First-principles data

formula, system, method, remark, aluminum-27 nuclear quadrupole coupling eQV_zz/h [MHz]
wurtzite AlN, "defect pair of gallium substituting for aluminum and zirconium substituting for aluminum (Ga_Al–Zr_Al), charge 0, spin 1/2, about Cs symmetry, nucleus: Al with 4 N at 1.85 to 1.90 Å, 3.21 Å from the atom with the most spin, mean of 2 alike", DD-PBE0 on HSE06 geometries, "the sign means little, as η is near 1", 2.28